CaMg2CdTe2Se2 (space group I4/mmm) / r2SCANh / V/N: 25.5 Å3/atom
LiMgWPd9 (space group I4/mmm) / PBEsol / V/N: 14.5 Å3/atom